Calculated properties

one-electron reduction of aqueous [MoO$_2$F(OH)(H$_2$O)$_2$] to [MoOF(OH)$_3$(H$_2$O)]⁻
functional: r2SCAN-D4/SMD//B3LYP-D4 with 12 explicit outer waters
remark: the method's mean absolute error on like measurements is 0.30 V
standard reduction potential vs SHE: -0.39 V

aqueous conversion of [Sn(C2H8N2)(OH)]⁺ (trigonal pyramidal, singlet, ligand bound by 2 amine N) to [Sn(C2H8N2)(OH)(H2O)]⁺ (seesaw, singlet, ligand bound by 2 amine N), balanced by liquid water; ligand, in any protonation state: ethylenediamine
functional: ωB97M-V/SMD//B3LYP-D4 with 12 explicit outer waters and a learned potential's vibrations
remark: not checked against measurements; unsure by about 10 kJ/mol
standard Gibbs energy change at 25 °C: 15.0 kJ/mol

interstitial H near the interface of Si3N4 on GaN(1-100), 2.2 Å into the GaN from interface 2, bonded to 1 N at charge +1, bonded to 3 Ga at charge -1, Fermi level at the VBM of GaN, against H2 molecules
functional: HISS
remark: one site in one model; not checked against measurements
formation energy (charge -1): 5.25 eV

a-In–Ga–Zn–O with cation ratio In:Ga:Zn = 2:3:1, Zn atom (bonded to 3 O; to 4 O without the defect; 2.53 Å from the defect) at an O vacancy with one H 3.4 Å away (charge -1; as H on metal; the missing O was bonded to 2 In, 1 Ga and 1 Zn; the metals nearest to the vacant site are In at 1.5 Å, In at 1.8 Å, In at 2.6 Å, In at 2.8 Å and Ga at 3.4 Å)
functional: LAK on r2SCAN geometries
remark: such values missed their lab check; a learned potential made the glass; metals trap two of the electrons, and in HSE06 such forms are almost never as stable as charge +1
quadrupole coupling C_Q of ⁶⁷Zn: 51.0 MHz